PBEsol+DMFT predicts that hexagonal Co5 Cu1 (P6̄2m) has a largest lasting moment of a d shell in the paramagnet of 0.826 μB, a largest instantaneous moment of a d shell of 1.616 μB and a mass enhancement of the quasiparticles of 2.348. PBEsol+DMFT predicts that orthorhombic Ni2 W1 (Immm) has a largest lasting moment of a d shell in the paramagnet of 0.053 μB, a largest instantaneous moment of a d shell of 1.045 μB and a mass enhancement of the quasiparticles of 1.200. PBEsol+DMFT predicts that rhombohedral Ni1 O2 Pd1 (R3̄m) has a largest lasting moment of a d shell in the paramagnet of 1.051 μB, a largest instantaneous moment of a d shell of 1.524 μB and a mass enhancement of the quasiparticles of 3.068. PBEsol+DMFT gives CrZnSn2O6 (R3) a largest lasting moment of a d shell in the paramagnet of 2.968 μB and a largest instantaneous moment of a d shell of 3.097 μB.